Zr2AgZn6 [P6/mmm] / rev-vdW-DF2 / density of electronic states g(E) within roughly 0.2 eV on either side of the Fermi level: 0.582 states/eV per atom